[HSE06] wurtzite GaN in P63mc, Ga on N's site, charge +1, spin 3/2, about C3v symmetry, nucleus: Ga with 4 N at 1.92 to 1.95 Å, 4.99 Å from the atom with the most spin, mean of 6 alike (remark: the isotropic part lacks core polarization): ⁶⁹Ga isotropic hyperfine coupling = 10.3 MHz, ⁶⁹Ga anisotropic hyperfine parameter b (A∥ = a + 2b) = 1.20 MHz